Simulation summary

| compound | symmetry | system | method | theoretical band gap [eV] |
|---|---|---|---|---|
| B2 TiZn (1 1 0) surface | Pm-3m | d_slab = 6.6 Å | GGA-PBE | 0.00 |
| Ti2IrNiGe2 | Pmn21 | (100) surface, 3.9 Å film | GGA-PBE | 0.00 |